Simulation summary

Within rev-vdW-DF2, V$_2$W$_2$S$_7$Se (Pm) (remark: doubtful: it includes the strain energy of another functional's geometry) is found to have a ΔE$_f$ of -0.94 eV per atom.
Mg4TiSiO8 (P3m1) was studied in DFT-PBEsol, where its ΔE$_f$ equals -2.88 eV per atom.
Zr$_2$Ba$_3$O$_7$ (I4/mmm) was studied in LAK (remark: doubtful: it includes the strain energy of another functional's geometry), where its ΔE$_f$ equals -3.49 eV per atom.
WAl2B2 (Imm2) was studied in DFT-PBEsol, where its ΔE$_f$ equals 0.12 eV per atom.